When the F_O-Sr_Hf associate in monoclinic HfO₂ [P2₁/c, no. 14] (charge 0, spin 1/2, on the O site with 3 Hf at a mean 2.08 Å, about C1 symmetry, nucleus: Sr with 1 F at 2.30 Å and 6 O at 2.31 to 2.47 Å, part of the defect, 2.37 Å from the atom with the most spin) is calculated with DFT-HSE06 (remark: this charge is never the stable one; the sign means little, as η is near 1), the nuclear quadrupole coupling constant of ⁸⁷Sr is -69.0 MHz and the asymmetry parameter η is 0.90.